{"compound": "La2BiTe", "space_group": "I41/amd", "method": "DFT-LDA", "remark": "doubtful: it includes the strain energy of another functional's geometry", "energy of formation [eV per atom]": -1.32}
{"compound": "Co3Cu3Ni2", "space_group": "P2/m", "method": "SevenNet-l3i5 (machine-learned potential)", "volume [Å³ per atom]": 11.1}
{"compound": "Cu3Si2", "space_group": "R-3m", "system": "(10-11)-oriented surface, 9.3 Å film", "method": "r2SCAN+D4", "density of states within about 0.2 eV of the Fermi level [states/eV per atom]": 0.291}
{"compound": "BaPdZn2", "space_group": "Cmcm", "system": "(001)-oriented surface, 11.3 Å film", "method": "r2SCAN+SOC", "remark": "doubtful: it includes the strain energy of another functional's geometry", "surface energy [J/m²]": 0.74}
{"compound": "Co5Te6", "space_group": "R-3", "system": "(10-11) surface, 16.2 Å film", "method": "DFT-LDA", "density of states within about 0.2 eV of the Fermi level [states/eV per atom]": 0.869}
{"compound": "K2SeSO8", "space_group": "P1", "method": "MACE-MPA-0 (machine-learned potential)", "shear modulus (Hill average) [GPa]": 7.57, "Young's modulus (Hill average) [GPa]": 19.81, "highest zone-centre vibration of the computed cell [cm⁻¹]": 1169, "energy of mixing from KSO4 and KSeO4 in the P-1 structure [meV/atom]": 2.159, "Poisson's ratio (Hill average)": 0.308, "longitudinal speed of sound in a polycrystal [km/s]": 3.311}
{"compound": "IrZnIn2", "space_group": "P63/mmc", "method": "HSE06 hybrid DFT", "density of states within about 0.2 eV of the Fermi level [states/eV per atom]": 0.187}
{"compound": "Li2BaMg2Si2", "space_group": "R-3m", "system": "(10-10)-oriented surface, 5.2 Å film", "method": "DFT (PBEsol)", "mean distance to the nearest neighbour [Å]": 2.709, "distance between the film's outermost nuclei [Å]": 5.565, "shortest distance between two atoms [Å]": 2.547}
{"compound": "TiWB2", "space_group": "Pmc21", "system": "(010)-oriented surface, 9.0 Å film", "method": "HISS", "calculated band gap [eV]": 0.00}
{"compound": "Co3Si", "space_group": "I4/mcm", "system": "(101)-oriented surface, 8.0 Å film", "method": "HSEsol", "remark": "doubtful: it includes the strain energy of another functional's geometry", "surface energy [J/m²]": 1.51}
{"compound": "FeIr3", "space_group": "P4/mmm", "system": "Pd_Fe defect, 1 in 8", "method": "HSE06 hybrid DFT", "remark": "doubtful", "substitution energy [eV]": 1.32}
{"compound": "In3Al2NP4", "space_group": "Cm", "system": "(010)-oriented surface, 3.9 Å film", "method": "HSE06 hybrid DFT", "ionization potential [eV]": 6.24}
{"compound": "monoclinic double perovskite MgLa2HfO6", "method": "DFT (PBEsol)", "shear modulus (Hill average) [GPa]": 76.73, "Young's modulus (Hill average) [GPa]": 196.4, "Poisson's ratio (Hill average)": 0.280}
{"compound": "hexagonal yttrium indium oxide", "space_group": "P63cm", "system": "Pb_In defect, 1 in 6", "method": "r2SCAN+rVV10", "substitution energy [eV]": 2.70}
{"compound": "rubidium tin trichloride", "space_group": "P21/m", "system": "(001)-oriented surface, 7.8 Å film", "method": "PET-OMAD-S (machine-learned potential)", "surface energy [J/m²]": 0.06}
{"compound": "ordered HgSe0.2Te0.8", "space_group": "I-4", "system": "(100)-oriented surface, 20.3 Å film", "method": "r2SCAN meta-GGA", "mean distance to the nearest neighbour [Å]": 2.699, "distance between the film's outermost nuclei [Å]": 20.03, "shortest distance between two atoms [Å]": 2.494}